Calculated properties

TiNbAl (P6$_3$/mmc) (+2.4% shear strain between [11-20] and [1-100]) was studied in HSE06, where its calculated E$_{gap}$ equals 0.0 eV.

CdHgTeSe (Cm) was studied in PBEsol+U, where its calculated E$_{gap}$ equals 0.0 eV.

HfV2C2 (R-3m) was studied in optB88-vdW, where its calculated E$_{gap}$ equals 0.0 eV.

Within CAM-B3LYP, AgIn2PSe2 (I-4m2) (+1% biaxial strain in the (001) plane, other dimensions held) is found to have a calculated E$_{gap}$ of 3.4 eV.

TlNbO4 (Pnc2) was studied in DD-RSH-CAM, where its calculated E$_{gap}$ equals 4.1 eV.

Rb$_2$MgH$_4$ (I4/mmm) (on the lattice of Cs2MgH4) was studied in evGW@r2SCAN, where its calculated E$_{gap}$ equals 6.2 eV.

Within HSE06, BaPdGa (P4/nmm) is found to have a calculated E$_{gap}$ of 0.0 eV.

Within PBEsol, PtNi$_5$ (Cmmm) (on the lattice of CoNi5) is found to have a calculated E$_{gap}$ of 0.0 eV.

In$_7$Sn$_2$ (P$\bar{3}$1m) (+1.6% biaxial strain in the (11-20) plane) was studied in HSE12s, where its calculated E$_{gap}$ equals 0.0 eV.

SrCaTiPtO$_6$ (I$\bar{4}$) was studied in evGW0@r2SCAN, where its calculated E$_{gap}$ equals 3.0 eV.

Within r2SCAN+D3(BJ), Zr$_2$TiNb$_6$ (Fmmm) is found to have a calculated E$_{gap}$ of 0.0 eV.

Within revTPSS, HfGaAl$_2$ (P4/mmm) is found to have a calculated E$_{gap}$ of 0.0 eV.